DFT results

Ta$_{3}$Nb$_{4}$VN$_{8}$ (Cm), neutral vanadium-on-niobium antisite (site 4 of 4), simulation box of 32 atoms / r²SCAN+SOC / density of states within about 0.4 eV of the Fermi level: 0.099 states/eV per atom
ordered GaP$_{0.5}$As$_{0.5}$ (C2/m), (100)-oriented surface, 13.1 Å thick film / PBEsol+D3+SOC / ionization energy: 4.51 eV
ordered W$_{0.5}$Mo$_{0.5}$O$_{3}$ (P4cc), niobium-for-molybdenum substitution, site fraction 1/4 / PBEsol (remark: doubtful) / change in volume per atom: 4.937 %
TiTaAlC (P$\bar{3}$m1), (11$\bar{2}$0)-oriented surface, 6.2 Å thick film / r2SCAN / work function: 3.56 eV
MnPTe$_{3}$, beryllium-for-phosphorus substitution in a sheet, site fraction 1/6 / PBE / lattice constant a: 6.787 Å / height between the outermost atoms: 3.590 Å / mean distance from the doped site to its 4 nearest neighbours: 2.314 Å / change in area per atom: -0.896 %
ordered Mg$_{0.5}$Cd$_{0.5}$Cl$_{2}$ (C2/m), freestanding sheet, 1L nanosheet / HSE06 / electron affinity: 3.17 eV
orthorhombic ZnGeN$_{2}$ (Pna2$_{1}$), (100)-oriented surface, 11.0 Å thick film / PBE+D3 / electron affinity: 4.14 eV
Ga$_{2}$AlPAs$_{2}$ (Imm2) / PET-MAD-S 1.6 (machine-learned potential) (remark: without LO-TO splitting) / top optical phonon: 406 cm-1
B$_{2}$NP (R3m), (11$\bar{2}$0)-oriented surface, 7.3 Å thick film / LDA (remark: doubtful: it includes the strain energy of another functional's geometry) / surface energy: 0.91 J/m2
Ag, thin film exposing the (0001) face, thickness of about 7 Å, with substitution of the outermost Ag by Au / PBEsol / density of states within about 0.2 eV of the Fermi level: 0.302 states/eV per atom
LiAlO$_{2}$ (P4$_{1}$2$_{1}$2), (001)-oriented surface, 9.4 Å thick film / PW91 (remark: doubtful: it includes the strain energy of another functional's geometry) / surface energy: 1.62 J/m2
In2GaSb3 (P3m1) / PET-OMAD-S (machine-learned potential) / shear modulus (Hill average): 22.35 GPa / Young's modulus (Hill average): 57.35 GPa / elastic constant C11: 77.64 GPa / elastic constant C12: 28.42 GPa / elastic constant C13: 25.18 GPa / elastic constant C33: 83.38 GPa
Janus PtSSe (P3m1) / r²SCAN+rVV10 / density of states within about 0.4 eV of the Fermi level: 0.155 states/eV per atom
HfTa$_{2}$C$_{3}$ (P$\bar{3}$m1), neutral tantalum-on-hafnium antisite, 24-atom supercell, referenced to the pure elements / AM05 (remark: doubtful: it includes the strain energy of another functional's geometry) / defect formation energy: 0.86 eV
rock salt AlAs, (001)-oriented surface, 7.9 Å thick film / r2SCAN / mean distance to the nearest neighbour: 2.572 Å / distance between the film's outermost nuclei: 5.458 Å / shortest distance between two atoms: 2.508 Å
PbSi$_{3}$CGe$_{3}$ (Cm), (010)-oriented surface, 7.7 Å thick film / LDA / work function: 4.07 eV
D03 Fe$_{3}$Ni / WC / density of states within about 0.4 eV of the Fermi level: 0.981 states/eV per atom / spin polarisation near the Fermi level: -53.46 % / largest spin moment on one atom: 2.728 μB
GaSe (P6$_{3}$/mmc), (10$\bar{1}$0)-oriented surface, 16.3 Å thick film / revPBE+D3(BJ) (remark: doubtful: it includes the strain energy of another functional's geometry) / surface energy: 0.71 J/m2
15R-ZnS (R3m), (11$\bar{2}$0)-oriented surface, 7.6 Å thick film / HSE06+D4 / computed band gap: 3.85 eV; vs experiment: bulk ZnS (phase not stated): band gap = 3.66 eV (300 K, direct)
Al$_{4}$GeO$_{8}$ (C2/m), (001)-oriented surface, 7.6 Å thick film / LDA / ionization energy: 6.88 eV
Mg$_{3}$ZnGe$_{2}$Si$_{2}$N$_{8}$ (P1) / PBEsol / hole mass (harmonic mean over directions): 1.509 m_e / energy of mixing from Zn2GeSiN4 and Mg2GeSiN4 in the P21 structure: -2.236 meV/atom
BiSc2SbSe2Te4, sheet / LDA / ionization energy: 5.56 eV
HfPtSe$_{2}$Te$_{2}$ (Pm), freestanding sheet, thickness of 2 layers / r2SCAN / density of states within about 0.2 eV of the Fermi level: 0.190 states/eV per atom
TiVSi$_{2}$ (Immm), (100)-oriented surface, 6.8 Å thick film / RPBE / computed band gap: 0.00 eV